Within PBE+D3(BJ), Pt2SnTe6 (space group P-3m1) (-1% uniaxial strain along [1-100]) is found to have an electronic DOS in a window of about ±0.2 eV centered on the Fermi energy of 0.478 states/eV per atom, a strain-induced change in total energy of 0.617 meV per atom and a uniaxial stress σ (positive in tension) of -0.743 GPa. Hf5C2N3 (space group R-3m) (biaxial ε_∥ = -1.5%, (0001) plane) was studied in DFT-PBE, where its electronic DOS in a window of about ±0.2 eV centered on the Fermi energy equals 0.226 states/eV per atom, its strain-induced change in total energy equals 9.572 meV per atom and its mean biaxial stress (tension positive) equals -8.451 GPa. rock-salt InP was studied in DFT-PBEsol, where its electronic DOS in a window of about ±0.2 eV centered on the Fermi energy equals 0.528 states/eV per atom and its average Fermi velocity equals 7.352 10⁵ m/s. Within LDA (VWN), AlTi (space group P-6m2) is found to have an electronic DOS in a window of about ±0.2 eV centered on the Fermi energy of 1.301 states/eV per atom and an average Fermi velocity of 2.850 10⁵ m/s. Within DFT (LDA), SnGa2Ti2Ge (space group P4mm) (biaxial ε_∥ = -3.6%, (001) plane) is found to have an electronic DOS in a window of about ±0.2 eV centered on the Fermi energy of 0.525 states/eV per atom. TiCrN2 (space group P6_3/mmc) (in the unit cell of CrMoN2) was studied in DFT-PBE, where its electronic DOS in a window of about ±0.2 eV centered on the Fermi energy equals 0.624 states/eV per atom, its spin polarization near the Fermi level equals -27.22 % and its maximum atom-resolved spin moment equals 1.456 Bohr magnetons. CoFe3B2 (space group Fmm2) was studied in DFT-PBE, where its electronic DOS in a window of about ±0.2 eV centered on the Fermi energy equals 0.751 states/eV per atom, its spin polarization near the Fermi level equals -23.83 % and its maximum atom-resolved spin moment equals 2.007 Bohr magnetons. B1 HfC (biaxial ε_∥ = +1%, (110) plane) was studied in MS2, where its electronic DOS in a window of about ±0.2 eV centered on the Fermi energy equals 0.133 states/eV per atom. InAuSSe (space group P3m1) was studied in PBE+D3(BJ) (remark: doubtful: the k-mesh, or the interpolation on it, may be too coarse), where its electronic DOS in a window of about ±0.2 eV centered on the Fermi energy equals 0.229 states/eV per atom. Within RPBE, WZr4C5 (space group R-3m) is found to have an electronic DOS in a window of about ±0.2 eV centered on the Fermi energy of 0.231 states/eV per atom. Within DFT-PBE, a two-dimensional crystal of MoNbSe2Te2 (in-plane strain: -1.5%, biaxial) is found to have an electronic DOS in a window of about ±0.2 eV centered on the Fermi energy of 0.492 states/eV per atom, a strain-induced change in total energy of 3.807 meV per atom and an average in-plane stress (tensile positive) of -1.197 N/m. Within TPSS, Cu3Ag2 (space group R-3m) is found to have an electronic DOS in a window of about ±0.2 eV centered on the Fermi energy of 0.285 states/eV per atom. NiTi (space group P-6m2) (P = 7.5 GPa) was studied in WC, where its electronic DOS in a window of about ±0.2 eV centered on the Fermi energy equals 1.267 states/eV per atom and its average Fermi velocity equals 2.439 10⁵ m/s. Within DFT (LDA), B2 TiCo (space group Pm-3m) (-1.5% uniaxial strain along [111]) (remark: doubtful) is found to have an electronic DOS in a window of about ±0.2 eV centered on the Fermi energy of 1.295 states/eV per atom, an average Fermi velocity of 3.392 10⁵ m/s, a strain-induced change in total energy of 1.490 meV per atom and a uniaxial stress σ (positive in tension) of -2.683 GPa. Within DFT-PBEsol, Sr2MnVO6 (space group P4/mmm) is found to have an electronic DOS in a window of about ±0.2 eV centered on the Fermi energy of 0.205 states/eV per atom, a spin polarization near the Fermi level of -25.15 % and a maximum atom-resolved spin moment of 2.687 Bohr magnetons. Within DFT-PBE, AuNiB (space group Pmn21) is found to have an electronic DOS in a window of about ±0.2 eV centered on the Fermi energy of 0.192 states/eV per atom. Within r2SCAN+rVV10, TiMoSSe3 (space group P3m1) is found to have an electronic DOS in a window of about ±0.2 eV centered on the Fermi energy of 0.141 states/eV per atom. Within DFT-PBEsol, a two-dimensional crystal of NbCrS4 (remark: not the ground state) is found to have an electronic DOS in a window of about ±0.2 eV centered on the Fermi energy of 0.541 states/eV per atom, a spin polarization near the Fermi level of 37.24 % and a maximum atom-resolved spin moment of 2.396 Bohr magnetons. Within DFT-PBEsol, Al3NiCo (space group R3m) (biaxial ε_∥ = -2%, (0001) plane) is found to have an electronic DOS in a window of about ±0.2 eV centered on the Fermi energy of 0.895 states/eV per atom, a spin polarization near the Fermi level of -46.22 %, a maximum atom-resolved spin moment of 1.138 Bohr magnetons, a strain-induced change in total energy of 5.430 meV per atom and a mean biaxial stress (tension positive) of -3.460 GPa. Within LDA (VWN), 2H-TaS2 (space group P63/mmc) is found to have an electronic DOS in a window of about ±0.2 eV centered on the Fermi energy of 0.755 states/eV per atom. TiHf2C3 (space group P-3m1) (biaxial ε_∥ = +1.5%, (0001) plane) was studied in DFT-PBE, where its electronic DOS in a window of about ±0.2 eV centered on the Fermi energy equals 0.151 states/eV per atom, its strain-induced change in total energy equals 8.180 meV per atom and its mean biaxial stress (tension positive) equals 7.450 GPa. Sr2TiBiO6 (space group P4/mmm) (on the lattice of Sr2TiNbO6) was studied in optB88-vdW, where its electronic DOS in a window of about ±0.2 eV centered on the Fermi energy equals 0.079 states/eV per atom. Te (space group Pm-3m) was studied in WC+SOC, where its electronic DOS in a window of about ±0.2 eV centered on the Fermi energy equals 0.578 states/eV per atom and its average Fermi velocity equals 14.17 10⁵ m/s. WNbS3Te (space group P3m1) (biaxial ε_∥ = -1%, (0001) plane) was studied in PBE+D3(BJ), where its electronic DOS in a window of about ±0.2 eV centered on the Fermi energy equals 0.562 states/eV per atom and its mean biaxial stress (tension positive) equals -1.637 GPa. Within DFT (LDA), Zn6WTi (space group P4/mmm) ((001) plane strained biaxially by +3%, remaining dimensions unchanged) is found to have an electronic DOS in a window of about ±0.2 eV centered on the Fermi energy of 0.383 states/eV per atom and a mean biaxial stress (tension positive) of 8.859 GPa. CuBiSe2 (space group R3m) was studied in DFT-PBEsol, where its electronic DOS in a window of about ±0.2 eV centered on the Fermi energy equals 0.418 states/eV per atom and its average Fermi velocity equals 4.217 10⁵ m/s. GaSi2 (space group P-3m1) was studied in DFT (LDA) (remark: doubtful), where its electronic DOS in a window of about ±0.2 eV centered on the Fermi energy equals 0.379 states/eV per atom. BiSnCu2 (space group P-6m2) was studied in DFT-PBEsol, where its electronic DOS in a window of about ±0.2 eV centered on the Fermi energy equals 0.393 states/eV per atom, its direction-averaged Drude plasma frequency equals 7.589 eV, its Drude plasma frequency for light polarized in the basal plane equals 7.980 eV, its Drude plasma frequency for light polarized along c equals 6.739 eV, its directionally averaged resistivity–mean free path product equals 9.543 10⁻¹⁶ Ω m² and its product of resistivity and electron mean free path in the ab plane equals 8.767 10⁻¹⁶ Ω m². Within DFT-PBE, PdZrCu2 (space group P4/mmm) is found to have an electronic DOS in a window of about ±0.2 eV centered on the Fermi energy of 0.796 states/eV per atom and an average Fermi velocity of 3.562 10⁵ m/s. Within DFT-PBE, Nb3TaC4 (space group P-6m2) (biaxial ε_∥ = +0.8%, (0001) plane) (remark: doubtful) is found to have an electronic DOS in a window of about ±0.2 eV centered on the Fermi energy of 0.451 states/eV per atom and a strain-induced change in total energy of 2.677 meV per atom. HfTi2CrN4 (space group Pmmm) ((001) plane strained biaxially by +2%, remaining dimensions unchanged) was studied in rVV10, where its electronic DOS in a window of about ±0.2 eV centered on the Fermi energy equals 0.423 states/eV per atom, its spin polarization near the Fermi level equals -7.17 % and its maximum atom-resolved spin moment equals 2.115 Bohr magnetons. Ti2W3 (space group Fmmm) (-0.75% biaxial strain in the (010) plane) was studied in DFT-r2SCAN, where its electronic DOS in a window of about ±0.2 eV centered on the Fermi energy equals 1.043 states/eV per atom, its strain-induced change in total energy equals 1.932 meV per atom and its mean biaxial stress (tension positive) equals -2.714 GPa.